[r2SCAN] GaAuO₂ (P6₃/mmc, No. 194): nearest neighbours (Ga–O) = 2.00 Å, nearest neighbours (Au–O) = 2.09 Å
[r2SCAN] Zr6RuTe2 (P-62m): nearest neighbours (Zr–Ru) = 2.66 Å, nearest neighbours (Zr–Te) = 3.00 Å